Q: What does GGA-PBEsol give for Fe1 La1 Ni4 (#187)?
A: The mean atomic volume is 13.9 Å3/atom.

Task: estimate the GGA-PBE result for Bi2 Cd1 Ti1 (#166) (remark: without LO-TO splitting).
Answer: highest phonon wavenumber at q = 0 (without LO–TO splitting) 187 1/cm